DFT results

orthorhombic SnCaBa(001) slab [Pnma], 14.3 Å thick film
functional: PBEsol+D3(BJ)
electron affinity: 0.97 eV

rhombohedral NdOF [R-3m], (0001) surface, 19.5 Å film
functional: PBEsol
net moment: 1.00 μB per atom

ZrI2, sheet
functional: HISS
remark: doubtful: the step to a band edge, which was taken from another method's bands, may not hold here
computed widest gap near the Fermi level: 0.829 eV
computed gap between filled and empty levels: 0.829 eV

tetragonal CuRh$_{4}$Hf$_{5}$(110) slab [P4/mmm], 9.2 Å thick film
functional: vdW-DF3-opt2
work function: 4.22 eV

chalcopyrite magnesium silicon arsenide, Nb$_\text{Mg}$ center, sublattice concentration 1/16
functional: PBEsol+DMFT
largest lasting moment of a d shell in the paramagnet: 2.362 μB
largest instantaneous moment of a d shell: 2.697 μB

Zr8Ir3Rh3Co2 [Cm]
functional: LDA
remark: doubtful: it includes the strain energy of another functional's geometry
energy of formation: -0.71 eV per atom

TaAs$_{2}$ (tantalum diarsenide), (101)-cut slab, thickness ~10 Å, P replacing the outermost As atoms
functional: N12
density of states within about 0.2 eV of the Fermi level: 0.456 states/eV per atom

hexagonal Al$_{3}$Ag$_{2}$Sr [P6/mmm], neutral V$_\text{Al}$ center, 36-atom host supercell, chemical potentials taken from the elemental phases
functional: r2SCAN
defect formation energy: 1.35 eV

CaTi2Ir2 [I4/mmm], neutral Ir interstitial, 25-atom cell, from the pure elements
functional: HSE06
remark: doubtful: it includes the strain energy of another functional's geometry
defect formation energy: 0.77 eV

rhombohedral Tl$_{2}$O (dithallium oxide) [R$\bar{3}$m], neutral V$_\text{Tl}$ center (site 1 of 2), 24 atoms per supercell
functional: DD-RSH-CAM
computed gap between filled and empty levels: 0.135 eV
net spin moment of the cell: 1 μB
largest spin moment on one atom: 0.207 μB

monoclinic Ga$_{2}$Ag$_{2}$SSe$_{3}$(100) slab [C2], 5.4 Å thick film
functional: r2SCAN
ionization potential: 6.22 eV

trigonal PtLaMg [P31m], neutral V$_\text{Mg}$ center, 27 atoms per supercell
functional: rev-vdW-DF2
density of states within about 0.4 eV of the Fermi level: 0.693 states/eV per atom

tetragonal Co$_{5}$Fe$_{3}$ [P4mm]
functional: r2SCAN
density of states within about 0.4 eV of the Fermi level: 0.663 states/eV per atom
spin polarisation near the Fermi level: -59.93 %
largest spin moment on one atom: 3.027 μB

tetragonal InAg$_{2}$Au [I4/mmm], Ni$_\text{Ag}$ center, sublattice concentration 1/18
functional: r2SCAN
substitution energy: 0.46 eV

monoclinic Au$_{5}$AgO$_{4}$ [C2/m]
functional: r2SCAN
volume: 16.6 Å³ per atom

EuF3 [Pnma], (010) surface, 10.5 Å film
functional: PBEsol
largest spin moment on one atom: 5.981 μB

AlBAs2 [P-4m2], P substituting for As (next to 2 Al and 2 B), 1 in 16
functional: HSE06
computed widest gap near the Fermi level: 1.216 eV
computed gap between filled and empty levels: 1.216 eV

orthorhombic Ga$_{5}$Co$_{2}$Sr [Immm]
functional: PBEsol
energy of formation: -0.37 eV per atom

monoclinic Zn$_{2}$SnRb$_{2}$Te$_{4}$(010) slab [C2/m], 8.9 Å thick film
functional: HISS+SOC
computed band gap: 1.85 eV

monoclinic Al$_{3}$B$_{5}$N$_{5}$P$_{3}$ [Cm], atomically thin sheet, 1L
functional: r2SCAN+D3(BJ)
remark: doubtful
ionization potential: 4.92 eV

orthorhombic Al$_{2}$Cu$_{5}$ZnCa$_{4}$ [Amm2]
functional: PBEsol
volume: 17.9 Å³ per atom

Ta2Fe3Co, (10-10) film, about 12 Å thick (on the ordered crystal's own axes), with Ru for the outermost Fe
functional: PBEsol
net moment: 0.53 μB per atom

orthorhombic Cu$_{2}$PdSi [Fmmm]
functional: r2SCAN
volume: 12.5 Å³ per atom

monoclinic ZrO$_{2}$ (zirconium(IV) oxide) [C2/m], (001) facet, 13.0 Å thick film
functional: HSE06
surface energy: 1.28 J/m²
lab value: ZrO2 (amorphous): mean surface energy 0.7 J/m² (surface enthalpy, derived from experimental data)

orthorhombic ZnCdS$_{2}$(010) slab [Pmc2$_{1}$], 13.8 Å thick film
functional: HISS
remark: doubtful: it includes the strain energy of another functional's geometry
surface energy: 0.46 J/m²

monoclinic Pt$_{3}$SSe$_{2}$Te$_{3}$ [Cm], atomically thin sheet, layer count 2
functional: r2SCAN+rVV10
cleavage energy: 0.59 J/m²

rhombohedral CrAg$_{2}$Br$_{6}$ [R$\bar{3}$], atomically thin sheet, 1L
functional: HSE06
largest spin moment on one atom: 3.068 μB

orthorhombic Ta$_{2}$HfC$_{2}$ [Immm], neutral V$_\text{Ta}$ center, 35 atoms per supercell
functional: HSE06
density of states within about 0.4 eV of the Fermi level: 0.272 states/eV per atom

PrIr2Ge2 [P4/nmm]
functional: PBEsol+SOC
net moment: 0.39 μB per atom

tetragonal Bi$_{4}$CdSr$_{3}$K$_{4}$ [I$\bar{4}$2m]
functional: r2SCAN
transverse speed of sound in a polycrystal: 1.317 km/s
elastic Debye temperature: 124.8 K

CaMn3V4O12 [Im-3], S substituting for O, 1 in 24
functional: HSE06
density of states within about 0.4 eV of the Fermi level: 0.066 states/eV per atom
spin polarisation near the Fermi level: 100 %
net spin moment of the cell: 38 μB
largest spin moment on one atom: 3.942 μB

cubic Ba$_{3}$AsO [Pm$\bar{3}$m]
functional: PBEsol
density of states within about 0.4 eV of the Fermi level: 0.478 states/eV per atom